Computed values

Calculations on a short-circuited W(110)/wurtzite Al0.67Sc0.33N(0001)/W(110) capacitor (8 cation planes thick, ordered alloy with zigzag chains of the rarer cation, bcc W strained to fit the film, abrupt single-domain model, with 2/3 N added for each outermost cation at its top interface, polarized away from the top interface, at the interface that the polarization points away from) with r2SCAN+rVV10 (remark: not checked against measurements; an electrode reconstructed) yield an areal density of N(film)–W(electrode) contacts of 37.4 per nm², a shortest distance from a film nitrogen atom to an electrode tungsten atom of 1.88 angstrom, a mean interfacial bond length between film N and electrode W of 2.07 angstrom, an areal density of Al(film)–W(electrode) contacts of 10.9 per nm², a shortest distance from a film aluminum atom to an electrode tungsten atom of 2.83 angstrom and a mean interfacial bond length between film Al and electrode W of 3.07 angstrom.